Q: What does Stillinger-Weber (force field) give for ZnHg2SSe2 (Cmc21)?
A: The Voigt–Reuss–Hill shear modulus is 24.26 GPa, the VRH-averaged elastic modulus E is 64.66 GPa, the ν_VRH is 0.333, the polycrystalline longitudinal elastic wave velocity vl is 3.661 km/s, the aggregate shear-wave velocity VS is 1.834 km/s and the θD from elastic constants is 208.9 K.

Task: estimate the PBEsol result for Ca2CdWO6 (R3).
Answer: Voigt–Reuss–Hill shear modulus 43.69 GPa, VRH-averaged elastic modulus E 116.7 GPa, elastic stiffness coefficient c11 216.1 GPa, elastic stiffness coefficient c12 118.2 GPa and elastic stiffness coefficient c13 75.40 GPa

Task: estimate the PET-OMAD-S (machine-learned potential) result for ordered Hg0.25Zn0.75S0.5Se0.5 (Amm2).
Answer: Voigt–Reuss–Hill shear modulus 25.11 GPa, VRH-averaged elastic modulus E 66.63 GPa, ν_VRH 0.327, polycrystalline longitudinal elastic wave velocity vl 4.108 km/s, aggregate shear-wave velocity VS 2.083 km/s and θD from elastic constants 247.3 K

Task: estimate the PBEsol result for Ba4AsBr4Cl (Immm).
Answer: Voigt–Reuss–Hill shear modulus 11.50 GPa, VRH-averaged elastic modulus E 29.64 GPa, highest zone-center phonon frequency of the computed cell 152.2 cm^-1, energy of mixing ΔE_mix (reference states: Ba4AsBr5 and Ba4AsCl5, both in space group Immm) 6.437 meV per atom, ν_VRH 0.288 and polycrystalline longitudinal elastic wave velocity vl 2.997 km/s

Task: estimate the PET-OMAD-S (machine-learned potential) result for In5N2As2Sb (R3m).
Answer: Voigt–Reuss–Hill shear modulus 21.31 GPa, VRH-averaged elastic modulus E 57.53 GPa, elastic stiffness coefficient c11 90.72 GPa, elastic stiffness coefficient c12 48.32 GPa, elastic stiffness coefficient c13 43.82 GPa and elastic stiffness coefficient c33 126.9 GPa

Task: estimate the MACE-MPA-0 (machine-learned potential) result for Cd2CoSn (P63/mmc).
Answer: Voigt–Reuss–Hill shear modulus 31.86 GPa, VRH-averaged elastic modulus E 84.42 GPa, elastic stiffness coefficient c11 130.1 GPa, elastic stiffness coefficient c12 80.08 GPa, elastic stiffness coefficient c13 46.83 GPa and elastic stiffness coefficient c33 121.0 GPa

Q: What does PET-OMAD-S+D3(BJ) (machine-learned potential) give for Ba2CaH6 (Fm-3m)?
A: The Voigt–Reuss–Hill shear modulus is 18.29 GPa, the VRH-averaged elastic modulus E is 45.40 GPa, the elastic stiffness coefficient c11 is 62.70 GPa, the elastic stiffness coefficient c12 is 12.54 GPa, the elastic stiffness coefficient c44 is 14.77 GPa and the ν_VRH is 0.241.

Q: What does EAM (force field) give for CoNi3Cu2 (P3m1)?
A: The Voigt–Reuss–Hill shear modulus is 72.41 GPa, the VRH-averaged elastic modulus E is 187.3 GPa, the elastic stiffness coefficient c11 is 276.5 GPa, the elastic stiffness coefficient c12 is 104.1 GPa, the elastic stiffness coefficient c13 is 78.47 GPa and the elastic stiffness coefficient c33 is 282.6 GPa.

Q: What does PET-OMat-S (machine-learned potential) give for Nb2VCN2 (Cm)?
A: The Voigt–Reuss–Hill shear modulus is 194.0 GPa, the VRH-averaged elastic modulus E is 480.3 GPa, the ν_VRH is 0.238, the polycrystalline longitudinal elastic wave velocity vl is 8.803 km/s, the aggregate shear-wave velocity VS is 5.164 km/s and the θD from elastic constants is 777.7 K.

Q: What does PET-OMAD-S (machine-learned potential) give for LaInSe2 (P21/m)?
A: The Voigt–Reuss–Hill shear modulus is 24.31 GPa, the VRH-averaged elastic modulus E is 62.82 GPa, the ν_VRH is 0.292, the polycrystalline longitudinal elastic wave velocity vl is 3.547 km/s, the aggregate shear-wave velocity VS is 1.921 km/s and the θD from elastic constants is 215.6 K.

Task: estimate the MACE-MPA-0 (machine-learned potential) result for cubic perovskite BaSiO3 (Pm-3m).
Answer: Voigt–Reuss–Hill shear modulus 100.8 GPa, VRH-averaged elastic modulus E 254.9 GPa, elastic stiffness coefficient c11 226.0 GPa, elastic stiffness coefficient c12 157.0 GPa, elastic stiffness coefficient c44 199.1 GPa and ν_VRH 0.264

Q: What does SevenNet-0+D3(BJ) (machine-learned potential) give for NaNbS3 (R-3)?
A: The Voigt–Reuss–Hill shear modulus is 9.51 GPa, the VRH-averaged elastic modulus E is 26.26 GPa, the elastic stiffness coefficient c11 is 59.90 GPa, the elastic stiffness coefficient c12 is 32.21 GPa, the elastic stiffness coefficient c13 is 26.28 GPa and the elastic stiffness coefficient c33 is 44.58 GPa.